[ΔSCF with r2SCAN] hBN with C on B(-1,-1) B(0,0) B(1,0) B(1,1) N(-1,-1) N(0,0) N(1,0) and Be on B(0,-1) at (+0.8, +1.8)% strain: E_triplet − EGS = 2.47 eV